First-principles data

PET-OMat-S+D3(BJ) (machine-learned potential) gives Nowotny–Juza lithium zinc nitride (uniaxially strained by +1% along [111], zero transverse strain) an energy relative to the unstrained cell of 0.632 meV/atom and a uniaxial stress, positive in tension of 2.121 GPa. r2SCAN+rVV10 gives Pb4CdSTe4 (R-3m) (+2% uniaxial strain along [1-100]) an energy relative to the unstrained cell of 1.777 meV/atom and a uniaxial stress, positive in tension of 0.904 GPa. DFT-PBEsol predicts that trigonal Cd3Hg3Se5Te (P3m1, trigonal) ((10-10) biaxial strain, ε = -0.5%) has an energy relative to the unstrained cell of 0.246 meV/atom and a mean in-plane stress, positive in tension of -0.290 GPa. DFT (r2SCAN) predicts that Sr3Ca3SnS8 (R-3m) (+3% uniaxial strain along [11-20], other dimensions held) has an energy relative to the unstrained cell of 6.305 meV/atom and a uniaxial stress, positive in tension of 2.477 GPa. DFT (r2SCAN) gives hexagonal RbScTe2 (P6_3/mmc, hexagonal) ((0001) biaxial strain, ε∥ = +1.6%, ε⊥ = 0) an energy relative to the unstrained cell of 4.130 meV/atom and a mean in-plane stress, positive in tension of 1.167 GPa. PET-MAD-S 1.6 (machine-learned potential) gives Fr2LuAgBr6 (Fm-3m) (-0.75% uniaxial strain along [110]) an energy relative to the unstrained cell of 0.167 meV/atom and a uniaxial stress, positive in tension of -0.203 GPa. MACE-MPA-0 (machine-learned potential) predicts that Nb3Ir (Pm-3n) (+1% biaxial strain in the (001) plane, other dimensions held) has an energy relative to the unstrained cell of 5.016 meV/atom and a mean in-plane stress, positive in tension of 4.518 GPa. PET-MAD-S 1.6 (machine-learned potential) gives rhombohedral Ta2MoN3 (R32, rhombohedral) (uniaxially strained by +2% along [0001], zero transverse strain) an energy relative to the unstrained cell of 6.763 meV/atom and a uniaxial stress, positive in tension of 10.00 GPa. BEEF-vdW predicts that Pb2SnSSe2 (P-3m1) (-1% biaxial strain in the (10-10) plane) has an energy relative to the unstrained cell of 1.532 meV/atom and a mean in-plane stress, positive in tension of -0.823 GPa. PET-OMat-S (machine-learned potential) predicts that trigonal Sr2CaO3 (P-3m1, trigonal) ((0001) biaxial strain, ε = -1%) has an energy relative to the unstrained cell of 1.935 meV/atom and a mean in-plane stress, positive in tension of -1.913 GPa. rigid-ion Morse (force field) gives Ruddlesden-Popper Ba2SnO4 (I4/mmm) (+1.6% biaxial strain in the (001) plane, other dimensions held) an energy relative to the unstrained cell of 6.134 meV/atom and a mean in-plane stress, positive in tension of 3.584 GPa. PET-OMat-S (machine-learned potential) gives L10 AuCu (uniaxially strained by +2% along [110], zero transverse strain) an energy relative to the unstrained cell of 3.214 meV/atom and a uniaxial stress, positive in tension of 3.372 GPa. PET-MAD-S 1.6 (machine-learned potential) gives ZnAs (Pbca) (-2.4% uniaxial strain along [010]) an energy relative to the unstrained cell of 4.166 meV/atom and a uniaxial stress, positive in tension of -2.810 GPa. OFR2 predicts that orthorhombic ordered Ga0.5Al0.5BN2 (Amm2, orthorhombic) ((001) biaxial strain, ε = -0.8%) has an energy relative to the unstrained cell of 1.749 meV/atom and a mean in-plane stress, positive in tension of -3.873 GPa. DFT (LDA) gives orthorhombic zirconium orthogermanate (Cmmm, orthorhombic) ((010) biaxial strain, ε = -0.8%) an energy relative to the unstrained cell of 3.104 meV/atom and a mean in-plane stress, positive in tension of -5.788 GPa. rev-vdW-DF2 predicts that SrCu2Te2 (I4/mmm) (+2.4% uniaxial strain along [100], other dimensions held) has an energy relative to the unstrained cell of 4.330 meV/atom and a uniaxial stress, positive in tension of 2.271 GPa. PET-OMAD-S (machine-learned potential) gives La4Ti3O12 (R-3) (+0.75% biaxial strain in the (0001) plane) an energy relative to the unstrained cell of 1.176 meV/atom and a mean in-plane stress, positive in tension of 1.927 GPa. DFT-PBEsol predicts that tetragonal ordered AlP0.75As0.25 (I-42m, tetragonal) (ε_[001] = +2.4%, uniaxial) has an energy relative to the unstrained cell of 3.061 meV/atom and a uniaxial stress, positive in tension of 2.024 GPa. PET-OMAD-S (machine-learned potential) gives tetragonal tungstic oxide (P4/ncc, tetragonal) (ε_[110] = +1.5%, uniaxial) an energy relative to the unstrained cell of 2.193 meV/atom and a uniaxial stress, positive in tension of 3.600 GPa. SevenNet-l3i5 (machine-learned potential) gives monoclinic Au3Ag2 (C2/m, monoclinic) ((001) biaxial strain, ε = +2.4%) an energy relative to the unstrained cell of 4.670 meV/atom and a mean in-plane stress, positive in tension of 1.690 GPa. HISS predicts that cubic Ag3AsSe4 (P-43m, cubic) ((111) biaxial strain, ε∥ = -2.4%, ε⊥ = 0) has an energy relative to the unstrained cell of 10.39 meV/atom and a mean in-plane stress, positive in tension of -2.780 GPa. GFN1-xTB (tight binding) predicts that monoclinic ordered PbS0.25Te0.75 (C2/m, monoclinic) (ε_[010] = +0.75%, uniaxial) has an energy relative to the unstrained cell of 0.278 meV/atom and a uniaxial stress, positive in tension of 0.431 GPa. DFT (r2SCAN) gives monoclinic RaS2 (C2/c, monoclinic) ((001) biaxial strain, ε = +0.8%) an energy relative to the unstrained cell of 0.599 meV/atom and a mean in-plane stress, positive in tension of 0.362 GPa. PET-OMAD-S+D3(BJ) (machine-learned potential) predicts that tetragonal BeZnO2 (I-42d, tetragonal) ((100) biaxial strain, ε = +1.5%) has an energy relative to the unstrained cell of 2.579 meV/atom and a mean in-plane stress, positive in tension of 3.056 GPa.